Simulation summary

Ag2SnGeBr6 (R3) by r²SCAN+rVV10 => band centre from the valence band top (filled shells, Ge 4s) -6.54 eV, electrons per atom (filled shells, Ge 4p) 1.7, electrons per atom (filled shells, Br 4p) 5.4, band centre from the valence band top (filled shells, Br 4p) -2.70 eV
AlKTe$_2$ (C2/c, No. 15) by r²SCAN+rVV10 => band centre from the valence band top (filled shells, Te 5p) -1.66 eV
AuLaTe$_2$ (Pm, No. 6) by r²SCAN+rVV10 => band centre from the valence band top (filled shells, Te 5s) -11.08 eV, electrons per atom (filled shells, Te 5p) 4.4, band centre from the valence band top (filled shells, Te 5p) -2.44 eV
Ga$_2$TeS$_2$ (Cc, No. 9) by r²SCAN+rVV10 => band centre from the valence band top (filled shells, Te 5p) -2.38 eV, electrons per atom (filled shells, S 3p) 4.6, band centre from the valence band top (filled shells, S 3p) -2.73 eV
Rb2Ag2ZrSeS3 (P1) by r²SCAN+rVV10 => band centre from the valence band top (filled shells, Se 4p) -1.91 eV, electrons per atom (filled shells, S 3p) 4.9, band centre from the valence band top (filled shells, S 3p) -2.27 eV
Pb$_2$Cs$_2$ICl$_5$ (Amm2, No. 38) by r²SCAN+rVV10 => band centre from the valence band top (filled shells, I 5p) -1.74 eV, electrons per atom (filled shells, Cl 3p) 5.6, band centre from the valence band top (filled shells, Cl 3p) -2.71 eV
CuYCaTe$_2$Se (Cmcm, No. 63) by r²SCAN+rVV10 => band centre from the valence band top (filled shells, Te 5p) -2.62 eV, electrons per atom (filled shells, Se 4p) 5.0, band centre from the valence band top (filled shells, Se 4p) -3.54 eV
Sn2Se3S (Pm) by r²SCAN+rVV10 => band centre from the valence band top (filled shells, S 3p) -2.28 eV
ordered NpBr$_{0.5}$Cl$_{2.5}$ (Pm, No. 6) by r²SCAN+U => band centre from the valence band top (filled shells, Cl 3p) -3.14 eV
Au$_2$SiTe$_3$ (Cc, No. 9) by r²SCAN+rVV10 => band centre from the valence band top (filled shells, Te 5p) -3.14 eV
NaGdTeS (R3m) by r²SCAN+rVV10 => band centre from the valence band top (filled shells, Te 5p) -1.63 eV, electrons per atom (filled shells, S 3p) 4.9, band centre from the valence band top (filled shells, S 3p) -2.76 eV
SnMgAsP (I2$_1$2$_1$2$_1$, No. 24) by r²SCAN+rVV10 => band centre from the valence band top (filled shells, As 4p) -1.97 eV, electrons per atom (filled shells, P 3p) 4.2, band centre from the valence band top (filled shells, P 3p) -2.16 eV